Simulation summary

crystal  space group  functional  result
Zn3WN4  Pmn21  G0W0 with the Bethe-Salpeter equation (from r2SCAN)  energy of the lowest direct exciton by G0W0 and the Bethe-Salpeter equation 3.75 eV; binding energy of the lowest singlet exciton on G0W0's levels 0.263 eV
CaSi7N10  Pc  G0W0 with the Bethe-Salpeter equation (from r2SCAN)  energy of the lowest direct exciton by G0W0 and the Bethe-Salpeter equation 5.42 eV; calculated binding energy of the exciton that the optical gap counts 0.49 eV
pseudobrookite-type Sc2TiO5  -  G0W0 with the Bethe-Salpeter equation (from r2SCAN)  energy of the lowest direct exciton by G0W0 and the Bethe-Salpeter equation 4.43 eV; calculated binding energy of the exciton that the optical gap counts 1.06 eV
C14H9N2Cl  P21, #4  G0W0 with the Bethe-Salpeter equation (from r2SCAN)  energy of the lowest direct exciton by G0W0 and the Bethe-Salpeter equation 2.83 eV; calculated binding energy of the exciton that the optical gap counts 1.67 eV; binding energy of the lowest singlet exciton on G0W0's levels 1.67 eV
Hf3SnO8  P2, #3  G0W0 with the Bethe-Salpeter equation (from r2SCAN)  energy of the lowest direct exciton by G0W0 and the Bethe-Salpeter equation 5.58 eV; calculated binding energy of the exciton that the optical gap counts 0.61 eV
HfZrO4  P21  G0W0 with the Bethe-Salpeter equation (from r2SCAN)  energy of the lowest direct exciton by G0W0 and the Bethe-Salpeter equation 5.67 eV; calculated binding energy of the exciton that the optical gap counts 0.65 eV
PKU-5 (Al4B6O15)  -  G0W0 with the Bethe-Salpeter equation (from r2SCAN)  energy of the lowest direct exciton by G0W0 and the Bethe-Salpeter equation 8.09 eV; calculated binding energy of the exciton that the optical gap counts 1.49 eV